DFT results

GGA-PBEsol run on AuCuF6 (P21/c) finished: bulk modulus = 28 GPa
EAM (force field) run on Ta3W2Mo (P3m1) finished: bulk modulus = 238 GPa
GGA-PBEsol run on SrLaGe4 (I-4m2) finished: bulk modulus = 57 GPa
r2SCAN meta-GGA run on CsKPtTe2 (Imm2) finished: bulk modulus = 24 GPa
PET-OMAD-S (machine-learned potential) run on ZrTaW2C4 (P21/m) finished: bulk modulus = 298 GPa
PET-OMat-S (machine-learned potential) run on In5Cl3I2 (C2/m) finished: bulk modulus = 13 GPa
PET-OMat-S (machine-learned potential) run on BaMg2AuSi (I4mm) finished: bulk modulus = 46 GPa
GGA-PBEsol run on KCN6O2 (P-1) finished: bulk modulus = 16 GPa
GGA-PBEsol run on Sc4InAl (P-6m2) finished: bulk modulus = 74 GPa
HSE06 hybrid DFT run on Sr2NH (strontium nitride hydride) (P-3m1) finished: bulk modulus = 40 GPa
MACE-MPA-0 (machine-learned potential) run on Cd4MgZn3O8 (P1) finished: bulk modulus = 106 GPa
SevenNet-l3i5 (machine-learned potential) run on CoNi4Cu (P4/mmm) finished: bulk modulus = 205 GPa